[HSE06] diamond cubic Si (space group Fd-3m), S on Si's site next to interstitial O, in its lowest form at each charge: trace of the relaxation volume tensor for q = +1, E_F at the VBM = 13.2 Å³, relaxation volume of the defect with charge +1, electron chemical potential at the CBM = 10.4 Å³, min. slope of formation energy vs. (001) biaxial tensile strain across orientational variants of the defect, q = +1, E_F = VBM = -115 meV/%, biaxial strain coefficient of the defect formation energy ((001) plane, tensile positive), highest value over all orientations, charge state +1, Fermi energy at the valence-band edge = -91 meV/%, rate of change of the formation energy with uniaxial-stress tensile strain along [110], q = +1, Fermi energy at the valence band edge, lowest value over orientations = -146 meV/%, formation energy change per unit tensile strain under [110] uniaxial stress, highest value over orientations, q = +1, E_F at the valence band maximum = 39 meV/%
[rev-vdW-DF2] TaF5 adsorbed on TiN(111), with a full layer of NH in the places of the next N, coverage 1.08 per nm², intact (remark: an idealized termination): shortest Ta(adsorbate)-N(surface) bond length = 2.21 Å
[optB86b-vdW on r2SCAN geometries] CoSi2 (space group Fm-3m), interstitial Cr atom: local magnetic moment on Cr = 1.23 μ_B
[RPBE] Mn_Sc substitutional defect at the coincidence-site interface of Al3Sc(111) and TiN(111), the latter Ti-terminated, area per solute 0.87 nm², supercell with 1:4 surface cells, rotation angle 0°, in-plane strains in TiN of -3.4% and -3.4% (remark: the same calculation in r2SCAN missed its lab check; an idealized interface, with no sites tried inside the TiN; the conductor would break within itself first): Rice-Wang change in cleavage work per impurity atom (negative when embrittling), impurity left on the Al3Sc side of the cleaved interface = 0.31 eV
[r2SCAN on r2SCAN+rVV10 geometries] hydroxylated monoclinic HfO2(-111), with 2.3 terminal OH and 2.3 bridging OH per nm², C atom (bonded to H and 2 C) of intact adsorbed 2,2,6,6-tetramethyl-3,5-heptanedione (enol), coverage 0.57 per nm² (remark: at best metastable, as a reacted form is lower): Q_Bader of C (ground state) = 0.16 e, q_Bader(C) with the core hole (hole charge included) = -1.25 e, increase in the adsorbate's Bader electron population with the core hole (an overestimate of the charge transfer) = 0.12
[HSE06] zinc blende ZnTe, Zn-site Nb: zero-phonon line for hole capture in charge state 0 = 1.40 eV, Franck–Condon relaxation energy on hole trapping by the 0 charge state = 0.28 eV, ⟨ħω⟩ (h⁺ capture, initial q = 0) = 16 meV, Huang–Rhys factor (lower bound) for hole capture in the 0 charge state = 18.1, classical hole capture barrier (q = 0) = 1.10 eV, E_em (radiative h⁺ capture, initial charge 0) = 1.12 eV
[HSE06 (partly with r2SCAN force constants) + T-matrix] α-BeO, interstitial B atom, in the q = +3 charge state (remark: not checked against measurements; the defect's scattering is probably a little low; a charged defect's resonance can depend on the cell's size): frequency of the lowest phonon-scattering resonance, sharp or broad, determined from scattering phase shifts = 5.4 THz
[r2SCAN+rVV10 on rev-vdW-DF2 geometries] (111) face of Ge with one Ge–H bond per top-layer atom, ordered monolayer of the alkene C6H12 (Ge-H* + R-CH=CH2 → Ge-CH2CH2R*, R = butyl), surface density 4.81 molecules per nm², 2 in each cell (remark: not checked against measurements): SAM formation energy per molecule vs the unfunctionalized surface and gas-phase precursor (negative if exothermic) = -1.72 eV
[DD-PBE0 on HSE06 geometries] alpha-quartz SiO2, interstitial Ir atom, charge 0, spin 1/2, about C1 symmetry, nucleus: Si with 4 O at 1.64 to 2.03 Å and 1 Ir at 2.25 Å, 2.25 Å from the atom with the most spin: atomic spin population (Voronoi partitioning) = -0.020 electrons
[r²SCAN] non-crystalline In–Ga–Zn oxide with [In]:[Ga]:[Zn] = 1:3:2, Ga atom (bonded to 5 O; 3.81 Å from the defect) at an O vacancy holding two H (charge +2; as one H on metal and a hydroxyl; the missing O was bonded to 2 Ga and 2 Zn; nearest metals Zn at 1.5 Å, Ga at 1.9 Å, Zn at 2.2 Å, Ga at 2.3 Å and Ga at 3.3 Å) (remark: such values missed their lab check; a learned potential made the glass): ⁷¹Ga QCC (C_Q) = -20.4 MHz, quadrupolar asymmetry parameter η_Q = 0.64
[DD-r2SCAN] wurtzite AlN, complex of Al-site Ge and Al-site Zr, ground-state configuration in each charge state (remark: not checked against measurements): Ω_rel at q = 0 = 14.9 Å³, strain derivative of the formation energy in charge state 0 under tensile biaxial strain in the (001) plane = -266 meV/%, strain derivative of the defect formation energy for uniaxial stress along [100] (tensile strain positive), charge state 0, minimum over defect orientations = -109 meV/%, maximum ∂E_form/∂ε over orientations, uniaxial tension along [100] with lateral relaxation, charge state 0 = -87 meV/%
[PBEsol on HSE06 geometries] rutile (TiO2), Ti-site Ta, charge 0, spin 1/2, about C2v symmetry, nucleus: Ti with 6 O at 1.86 to 2.03 Å, 2.86 Å from the atom with the most spin, the higher in isotropic coupling's size of 2 such (remark: hardly checked against measurements for such a metal; the defect's images may have set the spin's place; the orbital term is left out, and may be large): dipolar hyperfine constant T for ⁴⁷Ti (A∥ = a_iso + 2T) = -1.57 MHz
[rev-vdW-DF2] AlH(CH3)2 adsorbed on Al-terminated Al3Ti(110) precovered with 15.0 F per nm², 1.4 nm² cell (remark: this method missed its lab check on clean surfaces; the surface itself rearranges; an adsorbed state may be short-lived; the layer has a lower arrangement that the search missed; may include a further rebuilding of the surface): chemisorption or physisorption energy (negative if bound) = -0.97 eV
[LAK on r2SCAN geometries] amorphous In-Ga-Zn oxide (In:Ga:Zn = 3:1:1), O atom (bonded to 3 In and 1 Zn; 2.57 Å from the defect) at an O vacancy holding two H (charge 0; as two H on metals; the missing O was bonded to 4 In; nearest metals In at 2.1 Å, In at 2.2 Å, In at 2.4 Å, In at 2.6 Å and In at 3.8 Å) (remark: such values missed their lab check; a learned potential made the glass; the structure isn't a minimum in HSE06): ¹⁷O NMR quadrupolar coupling parameter C_Q = 2.00 MHz
[HSE06] periclase (MgO), Mg-site Sn, charge +1, spin 1/2, about Oh symmetry, nucleus: Sn with 6 O at 2.18 Å, part of the defect and with the most spin (remark: this charge is never the stable one; the isotropic part lacks core polarization): smallest-magnitude principal value of the ¹¹⁹Sn hyperfine tensor = -24734 MHz, principal ¹¹⁹Sn hyperfine coupling constant of intermediate magnitude = -24734 MHz, A(¹¹⁹Sn) principal value (largest in magnitude) = -24734 MHz
[r²SCAN] Pt at the Cu(111)/TaN(0001) coincidence interface with Ta-terminated WC-type TaN, substituting on the most compressed Cu site, one solute atom per 0.66 nm², matched at 4:3 surface cells, rotated by 30°, TaN strained by -0.6% and -0.6% (remark: not checked against measurements; an idealized interface, with no sites tried inside the TaN): segregation energy from substitutional solution in bulk copper (negative when the solute is bound) = 0.00 eV
[HSE06] BN (space group F-43m), Be on B's site next to Be on B's site, charge -1, spin 1/2, about C2v symmetry, nucleus: N with 3 B at 1.53 to 1.55 Å and 1 Be at 1.68 Å, 2.6 Å from the atom with the most spin, mean of 2 alike: spin-up minus spin-down p occupation in the atom's PAW sphere = 0.085 electrons
[rev-vdW-DF2] *N2H4 → *NH2NH + *H on Ir(111) predosed with chlorine to 7.8 atoms nm⁻², surface cell area 1.03 nm² (remark: not checked against measurements; the layer rearranges into a higher form than its reference, and a lower one may exist; the search may have missed a lower arrangement of the layer): energy of reaction with all species adsorbed separately = 0.82 eV
[r2SCAN on r2SCAN+rVV10 geometries] SiO2 (amorphous, Si:OH = 6:1, model formula Si36O75H6), reaction Si-OH + HBr → Si-Br + H2O of one molecule with one Si-OH bond, attack at Si in 4-fold O coordination, leaving O attached to 1 H and 1 Si with a bond angle of 125°, at one 1.61 Å bond selected for a low-energy TS (remark: not checked against measurements; the glass is a bond-switching model): energy of the pre-reaction complex relative to the gas-phase molecule and the bare glass = 0.14 eV
[HSE06] lanthanum- and scandium-doped Pca2_1 ZrO2 with the two dopants on 3.12% and 3.12% of the cation sites respectively and 1.56% of the O sites vacant for charge compensation, cell and ions relaxed to zero stress, single Zr30LaScO63 SQS cell (remark: not checked against measurements): mean optical dielectric constant = 4.64
[PBEsol] diffusion of the pair of substitutional S and a vacancy on Si sites along the coincidence interface of tetragonal MoSi2(110) with Ta-terminated WC-type TaN(0001), matched at 4:9 surface cells, rotated by 0.1°, TaN strained by 2.8% and 2.5% (remark: the same calculation in r2SCAN missed its lab check; an idealized interface): segregation energy referenced to the identical defect in bulk MoSi2 (negative values favor segregation) = -1.93 eV
[HSE06] cubic Y2O3 (space group Ia-3), vacant Y site, at the Y site with 6 O neighbors (average distance 2.28 Å), spin moment 3 μB in the +2 charge state and 2 μB in the +1 charge state (remark: the spin is unsure): (2+/+) CTL above the VBM = 0.68 eV, (2+/+) CTL below the CBM = 4.98 eV
[LAK on r2SCAN geometries] P63mc phase of ZnO incorporating 2.6×10²¹ Mo atoms per cm³ in place of 6.25% of its Zn atoms, periodic charge-neutral dopants, lattice of the undoped crystal from r2SCAN, site point group m, no spin-orbit coupling (remark: not checked against measurements; another form is close in energy, and other methods may prefer it): Fermi energy above the conduction band edge for jellium doping of the pure host to the same electron density = 1.746 eV
[G0W0@ωB97X-D3(BJ)//ωB97X-D3(BJ)] gaseous TeO2F, name: fluorodioxotellurium (remark: not checked against measurements): electron binding energy of occupied level 13, numbered downward from the highest with degenerate levels taken together = 20.8 eV, electron binding energy of occupied level 14, numbered downward from the highest with degenerate levels taken together = 29.0 eV, electron binding energy of occupied level 15, numbered downward from the highest with degenerate levels taken together = 29.7 eV, electron binding energy of occupied level 16, numbered downward from the highest with degenerate levels taken together = 30.4 eV, electron binding energy of occupied level 17, numbered downward from the highest with degenerate levels taken together = 32.0 eV, electron binding energy of occupied level 18, numbered downward from the highest with degenerate levels taken together = 37.0 eV